HSE06 run on HfO2 (space group Pca21), vacancy of O, in its lowest form at each charge (remark: the supercell may bias an open shell's anisotropy; not checked against measurements) finished: gradient of formation energy against tensile biaxial strain, (001) plane, charge +1, p-type limit (E_F at VBM) = 39 meV/%, dE_f/dε (uniaxial stress ∥ [100], tensile ε > 0, q = +1, E_F = E_VBM) = -2 meV/%
HSE06 run on indium gallium zinc oxide (space group P2/m), N_O–Sn_In center, cation-ordered structure, lowest-energy configuration for each charge state (remark: the pair may not be bound; the supercell may bias an open shell's anisotropy; not checked against measurements) finished: gradient of formation energy against tensile biaxial strain, (001) plane, charge +1, p-type limit (E_F at VBM) = 101 meV/%, dE_f/dε (uniaxial stress ∥ [100], tensile ε > 0, q = +1, E_F = E_VBM) = 17 meV/%